DFT-r2SCAN gives melilite-type La2Be2GeO7 a Fröhlich α (electrons) of 2.18, a polaronic binding energy of a conduction electron of 148 meV, an effective mass of the electron polaron of 0.87 m0, a Frohlich coupling strength for holes of 4.61, a binding energy E_pol of a hole polaron of 326 meV and a m* (hole polaron) of 8.3 m0.